Simulation summary

Task: estimate the DFT-HSE06 result for Ni3In (space group Pm-3m) (-1.2% uniaxial strain along [001]).
Answer: magnetic moment 0.35 μB/atom